First-principles data

formula; functional; ratio of bulk modulus to shear modulus; speed of longitudinal sound waves [km s⁻¹]; shear sound velocity [km s⁻¹]; mean acoustic wave velocity [km s⁻¹]; Debye temperature T_D [K]; κ_min [W/m-K]
trigonal KLiSO₄; r²SCAN; 3.28; 4.82; 2.24; 2.53; 312; 0.89